Simulation summary

| formula | space group | case | functional | remark | formation energy [eV/atom] | observed |
|---|---|---|---|---|---|---|
| monoclinic InSb₃SeTe₅ | Cm | - | PBEsol+D3 | doubtful: it includes the strain energy of another functional's geometry | -0.11 | - |
| PbSnZr2O6 | P4/mmm | - | vdW-DF-cx | doubtful: it includes the strain energy of another functional's geometry | -2.60 | - |
| InGaAs2 | Pm | - | PBE+D3(BJ) | - | -0.22 | - |
| trigonal SSeZr | P3m1 | - | MACE-MPA-0 (machine-learned potential) | doubtful: it includes the strain energy of another functional's geometry | -1.42 | - |
| monoclinic NiPdRu₂Si₈ | P2/m | - | r2SCAN | - | -0.29 | - |
| trigonal ordered Cd₂Ge₀.₅Si₀.₅O₄ | P3m1 | - | LDA | doubtful: it includes the strain energy of another functional's geometry | -1.70 | - |
| PbHgTe2 | R-3m | - | revTPSS | doubtful: it includes the strain energy of another functional's geometry | -0.16 | - |
| rhombohedral MoN₂Ru | R3̄m | - | r2SCAN | doubtful: it includes the strain energy of another functional's geometry | 0.27 | - |
| Ni2GeSi | P21/m | - | PBE | doubtful: it includes the strain energy of another functional's geometry | -0.39 | - |
| trigonal CoPd₂Si₆ | P3̄m1 | - | PBE | - | -0.29 | - |
| CrTaC2 | R-3m | - | rSCAN | - | -0.35 | - |
| rhombohedral ordered Sc₀.₈Ga₀.₂N | R3̄m | - | LDA | doubtful: it includes the strain energy of another functional's geometry | -1.97 | - |
| orthorhombic copper gallium disulfide | Pmn2₁ | - | AM05 | doubtful: it includes the strain energy of another functional's geometry | -0.47 | - |
| orthorhombic Ge₂OZr | Cmmm | - | PBEsol | - | -0.87 | - |
| tetragonal AlTa | P4/mmm | - | PBE | - | -0.23 | AlTa (phase not stated): formation enthalpy -19.2 kcal/mol (298 K) |
| monoclinic AlAs₂B₄N₃ | Cm | - | rev-vdW-DF2 | - | -0.33 | - |
| rhombohedral ordered InP₀.₈₇₅As₀.₁₂₅ | R3 | - | MACE-MPA-0 (machine-learned potential) | - | -0.09 | - |
| trigonal ordered Ge₀.₄₃₇₅Si₀.₅₆₂₅ | P3m1 | - | r2SCAN | - | 0.03 | - |
| cubic CdLu₄Ni | F4̄3m | - | WC | doubtful: it includes the strain energy of another functional's geometry | -0.31 | - |
| HgCd2SeTe2 | I-4m2 | - | PET-OMat-S (machine-learned potential) | - | -0.40 | - |
| NbCu | R-3m | - | SevenNet-l3i5 (machine-learned potential) | - | 0.36 | - |
| monoclinic ordered Ge₀.₂₅Si₀.₇₅O₂ | C2 | - | LAK | doubtful: it includes the strain energy of another functional's geometry | -2.75 | - |
| VNbSi2 | R-3m | - | revTPSS | doubtful: it includes the strain energy of another functional's geometry | -0.16 | - |
| monoclinic silver(I) carbonate | C2/m | - | PBE+D3 | doubtful: it relaxed to a cell whose proportions differ from the given one's by over 8% | -0.70 | Ag2CO3 (P21/m): formation enthalpy -505.8 kJ/mol (298 K) |
| HfTi3O8 | Immm | - | TPSS | doubtful: it includes the strain energy of another functional's geometry | -3.18 | - |
| orthorhombic MgO₂Sn | Amm2 | - | rev-vdW-DF2 | - | -1.86 | - |
| ScSb3Te6 | - | sheet | PET-OMAD-S (machine-learned potential) | - | -0.37 | - |
| rhombohedral Fe₃NaO₁₂V₄ | R3̄ | - | PBE+U | - | -2.13 | - |
| monoclinic Ge₂Si₂Ti₃W | Pm | - | PBEsol | - | -0.41 | - |
| trigonal ReS₂Se₂W | P3m1 | - | PBE+D3(BJ) | - | -0.49 | - |
| Li2SnF6 | P-31m | - | PBE+D3(BJ) | - | -2.97 | - |
| In2GeSiO7 | Cm | - | LDA | doubtful: it includes the strain energy of another functional's geometry | -2.21 | - |